crystal; symmetry; case; method; remark; vacuum work function [eV]
Ga₃LaRh; I4mm; (100) surface plane, 6.4 Å thick layer; r²SCAN; -; 3.91
MnPd₈V₂; C2/m; (001) surface plane, 11.7 Å thick layer; GGA-PBEsol; doubtful; 4.39
Nb₃W; R3̄m; (0001) surface plane, 5.6 Å thick layer; GGA-PBEsol; -; 3.72
As₂CaO₈V; C2/m; (100) surface plane, 12.0 Å thick layer; GGA-PBEsol; -; 6.69
BaCa₂Sn; Cmcm; (001) surface plane, 4.5 Å thick layer; GGA-PBEsol; -; 2.44
InPtU; P6̄2m; (101̄0) surface plane, 18.9 Å thick layer; GGA-PBEsol; -; 3.35
ordered Hf₀.₅Zr₀.₅VS₄; C2/m; isolated sheet, 2 ML; LDA; -; 6.08
Au₄Cu₅Pt; P4/mmm; (110) surface plane, 7.9 Å thick layer; LDA; -; 5.10
CaAg2GaS4; I-42m; (100) surface, 6.8 Å film; HSE; -; 6.76
Sb₂SnZn₂; I4cm; (100) surface plane, 16.6 Å thick layer; BLYP; -; 4.41
IrPd₃; I4/mmm; (100) surface plane, 7.8 Å thick layer; LDA; -; 5.61
AuPd₄Sc₅; P4/mmm; (110) surface plane, 9.2 Å thick layer; HSE; -; 3.50